Calculated properties

With PBE0, we obtain for monoclinic Sr$_{16}$YHf$_7$O$_{32}$ in Pm, no. 6 a ρ$_{calc}$ of 6.26 g/cm³ and an energy above the convex hull of competing phases of 36 meV atom⁻¹.